Calculations on Ag4CuAuN2Te8 in P-4 with r2SCAN (remark: doubtful: the cell and its end members may not have kept one structure) yield an energy of mixing from Ag2CuNTe4 and Ag2AuNTe4 in the P-421m structure of 0.221 meV/atom.